Simulation summary

Task: estimate the r²SCAN result for I trapped at a vacancy of N in HfN (hafnium(III) nitride) (Fm$\bar{3}$m) (I coordinated by 6 Hf and 12 N).
Answer: energy quantum of the softest of the three localised iodine vibrations with the host held fixed 29 meV, second-lowest of the three local vibrational mode energies of I (host atoms fixed) 29 meV and energy of the highest of the three local vibrational modes of I in a frozen host lattice 29 meV

Task: estimate the ωB97M-V//ωB97X-D3(BJ) result for the gas-phase formation of Rh(CH$_{3}$)(CO)$_{2}$ and Ga(CH$_{2}$CHCH$_{2}$)(CH$_{3}$)$_{2}$ from Rh(CH$_{2}$CHCH$_{2}$)(CO)$_{2}$ and Ga(CH$_{3}$)$_{3}$ via ligand exchange (remark: not checked against measurements).
Answer: enthalpy change of the reaction at 298 K 160.5 kJ/mol, reaction Gibbs energy Δ$_{r}$G at 100 °C and 1 bar 147.3 kJ/mol, reaction Gibbs energy Δ$_{r}$G at 200 °C and 1 bar 143.9 kJ/mol, reaction Gibbs energy Δ$_{r}$G at 300 °C and 1 bar 140.6 kJ/mol and reaction Gibbs energy Δ$_{r}$G at 400 °C and 1 bar 137.3 kJ/mol

Q: What does r2SCAN on r2SCAN+rVV10 geometries give for a surface W atom (bonded to H and 10 W, and to C and Mo of the adsorbate; 0.1 Å above the adsorbate-free surface's top heavy atom) beside intact adsorbed Mo(C6H6)2 on bare (110)-oriented tungsten surface (surface concentration Γ = 0.88 nm⁻²) (remark: partly dissociated, with a bond stretched by over 18%)?
A: The ground-state Bader charge of W is 0.16 e and the QTAIM charge of W in the presence of the core hole, including the hole's charge is -0.43 e.

Task: estimate the LAK on r2SCAN geometries result for an In atom (bonded to 6 O at 2.07 to 2.35 Å) in amorphous indium-gallium oxide (3:1 In:Ga) (quenched structure 5, no defects) (remark: such values missed their lab check, which had only other elements; a learned potential made the glass).
Answer: indium-115 quadrupolar coupling C_Q -205 MHz

Task: estimate the r2SCAN+rVV10//rev-vdW-DF2 result for CH$_{3}$OH adsorbed at the Si-terminated ZrSi$_{2}$(021) surface, indexed with c < a < b (remark: the same calculation in rev-vdW-DF2 missed its lab check).
Answer: adsorption energy (negative values indicate binding) -0.80 eV and formation energy referenced to gas-phase CH$_{4}$, H$_{2}$O and H$_{2}$ 0.48 eV

Q: What does r2SCAN with a full core hole give for an O atom (neighbours Ga at 1.84 Å (which has 4 O), Zn at 2.04 Å (5 O), Ga at 2.18 Å (5 O), In at 2.27 Å (6 O)) in amorphous oxide with a metal composition of In:Ga:Zn = 1:4:1 (defect-free quenched configuration #5, spectral broadening 1 eV, measured ZnO peak used as the energy calibration standard) (remark: not checked against measurements; a learned potential made the glass)?
A: The O K-edge XAS peak cross-section (1st of 2 peaks) is 1.08 Mb and the peak absorption cross section at the oxygen K edge (2nd peak out of 2) is 1.03 Mb.

Task: estimate the HSE06 ΔSCF on r2SCAN geometries result for an In atom (neighbours O at 2.07, 2.14, 2.16 and 2.33 Å; H at 1.81 Å; nearest metal Zn at 3.30 Å; 1.81 Å from the defect) at an O vacancy holding two H (charge +2; as one H on metal and a hydroxyl; the missing O was bonded to 3 In; nearest metals In at 1.9 Å, In at 2.2 Å, In at 2.7 Å, In at 3.1 Å and In at 3.3 Å) in amorphous indium-zinc oxide (5:1 In:Zn) (remark: not checked against measurements; a learned potential made the glass; without the cell's charged background, about 0.2 eV higher per unit of positive charge).
Answer: In 3d binding energy relative to the average for indium in the defect-free film 0.64 eV

Task: estimate the HSE result for a C dangling bond (backed by three C, a C on a Si site of the top layer) with added SH near the interface of SiO2 on the polar faces of 4H-SiC (model 4) (interface 1 (SiO$_{2}$ on the silicon face, (0001), of 4H-SiC), 1.1 Å into the 4H-SiC) (remark: one site in one model; its depth differs with its charge).
Answer: total spin magnetization in charge state +1 1 μ_B and Hirshfeld spin moment of the S atom carrying the most spin, charge state +1 0.66 μ_B

Q: What does r²SCAN give for an H atom (neighbours Zn at 1.57 Å (which has 3 O), Zn at 1.85 Å (3 O); nearest O at 2.46 and 2.49 Å) at interstitial H (charge -1; as H on metal; nearest metals Zn at 1.6 Å, Zn at 1.8 Å, Ga at 2.5 Å, Zn at 3.1 Å and In at 3.2 Å) in amorphous oxide with a metal composition of In:Ga:Zn = 1:3:6 (remark: such values missed their lab check, which had only other elements; a learned potential made the glass; usually not the lowest form at this charge)?
A: The ²H NMR quadrupolar coupling parameter C_Q is 0.066 MHz and the electric-field-gradient (EFG) asymmetry η is 0.34.

Task: estimate the HSE result for an N vacancy plus Cl close to the interface between SiO$_{2}$ and a polar face of GaN (d = 1.3 Å into GaN, interface 1: Ga-polar GaN(0001)/SiO$_{2}$) (remark: one site in one model; this method missed its lab check).
Answer: isotropic Ga-69 hyperfine coupling constant of the atom with the largest spin density, charge state +1 5117.4 MHz

Q: What does r²SCAN give for an O atom (bonded to 2 In and 1 Zn; 3.22 Å from the defect) at an O vacancy (charge 0; the missing O was bonded to 2 In and 2 Zn; nearest metals Zn at 1.5 Å, In at 1.9 Å, In at 2.0 Å, Zn at 2.9 Å and Zn at 3.5 Å) in amorphous oxide with a metal composition of In:Ga:Zn = 5:1:3 (remark: such values missed their lab check; a learned potential made the glass; the structure isn't a minimum in HSE06)?
A: The ¹⁷O C_Q is 5.14 MHz and the electric-field-gradient (EFG) asymmetry η is 0.52.

Task: estimate the HSE result for a complex of an Al atom occupying an Y lattice site and a Hf atom occupying an Y lattice site in cubic yttrium sesquioxide (Ia$\bar{3}$) (charge 0, spin 1/2, on the Y site with 6 O at a mean 2.28 Å and the Y site with 6 O at a mean 2.28 Å, about C1 symmetry, nucleus: Y with 6 O at 2.24 to 2.52 Å, with the most spin).
Answer: N↑ − N↓ in the atom's Voronoi cell 0.204 electrons, s contribution to the site's PAW-sphere spin magnetisation 0.014 electrons, N$_{p}$↑ − N$_{p}$↓ in the atom's PAW sphere 0.021 electrons, integrated d spin density inside the atomic PAW sphere 0.106 electrons and f-projected spin magnetization within the atom's PAW sphere 0.003 electrons

Q: What does DD-r2SCAN give for a complex of an Al atom occupying a Zn lattice site and a Cu atom occupying a Zn lattice site in wurtzite zinc monoxide (P6$_{3}$mc) (energetically preferred configuration in each charge state) (remark: not checked against measurements)?
A: The minimum principal component of the elastic dipole tensor for q = 0 (positive = expansive) is -2.8 eV, the intermediate eigenvalue of the elastic dipole tensor in charge state 0 (positive for lattice expansion) is -2.1 eV and the maximum eigenvalue of the elastic dipole tensor P$_{ij}$ for q = 0 (positive = expansive) is -1.1 eV.

Q: What does HISS give for Ti on Hf's site next to a vacancy of O in monoclinic HfO2 (P21/c) (on the O site with 4 Hf neighbours at a mean 2.20 Å, net spin 1 μB at charge -1 and 2 μB at charge -2) (remark: the host also self-traps holes; such values missed their lab check)?
A: The FWHM at 0 K of the luminescence from hole capture by a centre of charge -2 is 0.53 eV.

Q: What does r2SCAN with semicore states give for an O atom (bonded to 2 In and 1 Zn at 1.89 to 2.15 Å) in amorphous In-Ga-Zn oxide (In:Ga:Zn = 1:2:1) (defect-free, quenched sample 6) (remark: such values missed their lab check; a learned potential made the glass)?
A: The ¹⁷O C_Q is 5.77 MHz.

Task: estimate the transition-state theory on PBEsol with r2SCAN+rVV10's prefactor result for a Re monomer on Mo(110) (remark: the same calculation in r2SCAN+rVV10 missed its lab check on barriers).
Answer: hopping rate per path in the easiest direction at 25 °C 0.035 s⁻¹, hopping rate per path in the easiest direction at 100 °C 19 s⁻¹, hopping rate per path in the easiest direction at 250 °C 25000 s⁻¹ and hopping rate per path in the easiest direction at 400 °C 1.3e+06 s⁻¹

Q: What does r²SCAN give for a Zn atom (bonded to 4 O; 3.04 Å from the defect) at interstitial H (charge +1; as a hydroxyl; nearest metals Ga at 2.4 Å, Ga at 2.5 Å, Ga at 2.5 Å, Zn at 3.0 Å and Ga at 3.1 Å) in amorphous gallium-zinc oxide (5:1 Ga:Zn) (remark: not checked against measurements; a learned potential made the glass; without the cell's charged background, about 0.2 eV higher per unit of positive charge; with the core hole its sign may differ)?
A: The Zn 1s binding energy shift in the initial-state approximation, relative to the Zn mean in the pristine film is 0.54 eV and the initial-state Zn 1s core-level shift (CLS) from the same atom's binding energy in the pristine structure is 0.19 eV.

Task: estimate the HSE06 on r2SCAN+rVV10 geometries result for tetragonal (P42/nmc) Hf$_{0.5}$Zr$_{0.5}$O$_{2}$:Sr with Sr at a cation-site fraction of 3.12% and compensating V_O at an O-site fraction of 1.56% (lattice-matched to the polar phase's (001) plane under 0% biaxial strain, own minimum-energy orientation, cation disorder from a single Zr$_{16}$Hf$_{15}$SrO$_{63}$ SQS) (remark: not checked against measurements; the tetragonal cell is distorted, and is tetragonal only on average).
Answer: shift of the highest occupied level from its position in the polar Pca2_1 film, using anion alignment 0.00 eV and E$_{CBM}$ − E$_{CBM}$(polar Pca21 film), aligned at the anions 0.47 eV

Q: What does RPBE//rev-vdW-DF2 give for the reaction SiH3CH3* → CH3* + SiH3* on Ni-terminated δ-Ni2Si(100) (axes b < a < c) precovered with 2.9 CH2CHCH2 per nm² (periodic surface cell of 1.05 square nanometres) (remark: the layer rearranges into a higher form than its reference, and a lower one may exist; the barrier may be too high, as the path starts above the reactants' lowest state; an earlier saddle may be higher)?
A: The energy barrier for the surface reaction from the adsorbed initial state is 1.58 eV and the transition-state energy relative to the separately adsorbed products is 0.95 eV.

Q: What does ωB97X-D3(BJ) give for the Ru(CH$_{3}$)$_{2}$Cl$_{2}$···Al(CH$_{3}$)$_{2}$Cl product complex formed by gas-phase ligand exchange between Ru(CH$_{3}$)Cl$_{3}$ and Al(CH$_{3}$)$_{3}$ (spin singlet)?
A: The d(Al–Cl) for the bond formed by the reaction is 2.23 angstrom and the bond order (Mayer) of the Al–Cl bond formed on going from reactants to products is 0.69.

Task: estimate the rev-vdW-DF2 result for an ordered monolayer of the carboxylic acid C12H24O3 (R-COOH → RCOO* + ½ H2, R = 11-hydroxyundecyl) on bare (110)-oriented tantalum surface (surface density 3.72 molecules per nm², 2 in each cell) (remark: this kind of calculation missed its lab check; such tilts were far too large; a carboxylate has bent over, and binds through its carbon too).
Answer: average angle between the molecular tails and the surface normal 50.5 deg

Q: What does r2SCAN+rVV10 give for Sn_1 on monolayer WS$_{2}$ (remark: this method missed its lab check on metal adatoms)?
A: The energy change on adsorbing an isolated atom on the surface (negative if bound) is -1.013 eV.

Task: estimate the rev-vdW-DF2 result for the activated complex for fluorine diffusion into the (110) face of niobium (1.6 × 10¹⁴ F atoms/cm², between the preferred adsorption site and the preferred site up to 2.15 Å below the surface).
Answer: maximal displacement magnitude among host atoms 0.46 angstrom and deformation energy E$_{def}$ of the host lattice 1.54 eV

Task: estimate the HSE06-D3(BJ)//r2SCAN+rVV10 with a ωB97M-V cluster correction result for the etch step (*Ge)2(*GeH)Ge• + CH2F2(g) → (*Ge)2(*GeH)GeF + CH2F(g) (the dangling bond taking F from CH2F2) on H-terminated Ge(100)-(2×1) (one H per dimer atom) (lateral cell size: 1.28 nm²) (remark: r2SCAN+rVV10 missed its lab check on barriers; semilocal DFT tends to lower or remove radicals' barriers).
Answer: barrier height ΔE‡ above the adsorbed pre-reaction complex 1.67 eV, energy of the transition state with respect to the infinitely separated reactants 1.46 eV, reverse activation barrier with respect to the adsorbed final state 1.27 eV and overall barrier height (greatest energy of any state above any preceding one, desorption steps included) 1.67 eV